Simulation summary

Q: What does GW (G0W0@HSE06) give for ferrocene (C₁₀H₁₀Fe) (space group P2₁/c, monoclinic) (at 4 GPa)?
A: The calculated energy band gap is 5.35 eV.

Q: What does DFT-LDA give for Hf₂NbSiC₄ (space group P3m1, trigonal)?
A: The calculated energy band gap is 0.00 eV.

Q: What does HISS give for C₆H₄F₈N₂O₆ (space group P1̄, triclinic) (+0.8% biaxial strain in the (100) plane)?
A: The calculated energy band gap is 7.33 eV.

Task: estimate the HSE06+D3 result for chlorine azide (N₃Cl) (space group Cmc2₁, orthorhombic) (at 4 GPa).
Answer: calculated energy band gap 3.54 eV

Task: estimate the PBEsol+D3(BJ) result for C₁₄H₄S₁₂ (space group P1̄, triclinic).
Answer: calculated energy band gap 1.15 eV

Q: What does HSE06 hybrid DFT give for AuMo₂ (space group I4/mmm, tetragonal)?
A: The calculated energy band gap is 0.00 eV.

Task: estimate the WC result for SrAg4Zn (space group P-6m2).
Answer: calculated energy band gap 0.00 eV

Task: estimate the GAM result for Mo₅Nb₄Ti (space group P4/mmm, tetragonal).
Answer: calculated energy band gap 0.00 eV

Task: estimate the MS-B86bl result for GeBi₂Se₂Te₂ (space group R3̄m, rhombohedral) (at 2 GPa).
Answer: calculated energy band gap 0.00 eV

Task: estimate the DFT (PBEsol) result for InAlCu₁₀ (space group P6̄2m, hexagonal) (-1% biaxial strain in the (0001) plane).
Answer: calculated energy band gap 0.00 eV

Task: estimate the DD-r²SCANH result for C₇H₅BrO₂ (space group P2₁, monoclinic).
Answer: calculated energy band gap 4.25 eV

Task: estimate the MVS result for YNa₂KCl₆ (space group R3, rhombohedral) (+3% biaxial strain in the (0001) plane).
Answer: calculated energy band gap 6.27 eV